YMg(111)/β-MoTe<sub>2</sub>(001) junction / r2SCAN+rVV10 / ideal work of separation 1.40 J m-2 / shortest distance across the interface 2.83 angstrom / contact potential difference Φ(YMg) − Φ(MoTe<sub>2</sub>) -1.94 eV
BaSb<sub>2</sub>O<sub>6</sub>(11-20)/LaOS(201) heterojunction / r2SCAN+rVV10 with HSE06 band edges / valence-band offset (BaSb<sub>2</sub>O<sub>6</sub> minus LaOS) -3.45 eV / conduction-band offset (BaSb<sub>2</sub>O<sub>6</sub> minus LaOS) -1.10 eV
In<sub>0.625</sub>Al<sub>0.0625</sub>Ga<sub>0.3125</sub>P/GaP<sub>0.4375</sub>As<sub>0.5625</sub>, strained to GaAs (001) / HSE06 + spin-orbit coupling / conduction-band offset (GaP0.4375As0.5625 minus In0.625Al0.0625Ga0.3125P) 0.156 eV / valence-band offset (In0.625Al0.0625Ga0.3125P minus GaP0.4375As0.5625) -0.321 eV / calculated E<sub>g</sub>(In<sub>0.625</sub>Al<sub>0.0625</sub>Ga<sub>0.3125</sub>P) 1.837 eV / calculated E<sub>g</sub>(GaP0.4375As0.5625) 1.672 eV
a-Ti<sub>0.8</sub>Mg<sub>0.2</sub>O<sub>1.8</sub>/4H-SiC interface / dielectric-dependent PBE0 (remark: a learned potential made the glass) / calculated insulator bandgap E<sub>g</sub> 4.950 eV
Nb<sub>3</sub>Si<sub>2</sub>(111)/NiF<sub>2</sub>(100) junction / r2SCAN+rVV10 (remark: this method failed a lab check: work of separation) / ideal work of separation 1.62 J m-2
ZrCr<sub>2</sub>/InP(100) / r2SCAN with HSE06 band edges (remark: this method failed its lab check) / E<sub>c</sub> − E<sub>F</sub> at the interface 0.22 eV / E<sub>F</sub> − E<sub>v</sub> at the interface 1.12 eV
AlSb/GaSb on GaSb(110) / HSE06 + spin-orbit coupling / conduction-band offset (GaSb minus AlSb) -0.417 eV / valence-band offset (AlSb minus GaSb) -0.422 eV / calculated E<sub>g</sub>(AlSb) 1.433 eV / calculated E<sub>g</sub>(GaSb) 0.593 eV; vs observed: the interface of GaSb with AlSb: conduction band offset = 0.5 eV (AlSb's edge is the higher, superlattice), valence band offset = 0.4 eV (in size)
Mg<sub>2</sub>Er/3C-SiC(100) / r2SCAN with HSE06 band edges (remark: this method failed its lab check; 4f levels left out) / E<sub>c</sub> − E<sub>F</sub> at the interface 0.17 eV / E<sub>F</sub> − E<sub>v</sub> at the interface 2.05 eV